Computed values

When B at the Σ9 (114)[1-10] symmetric tilt grain boundary in bcc W (boundary loaded with 1.17 solute atoms per nm²) is calculated with RPBE (remark: the same calculation in r2SCAN missed its lab check), the segregation energy from its most stable site in bulk W (negative if bound) (most stable site) is -3.87 eV.